Simulation summary

Calculations on Fe2Ni (I4/mmm, tetragonal) (started as I4/mmm) with MACE-MPA-0 (machine-learned potential) yield an energy of formation of 0.00 eV/atom.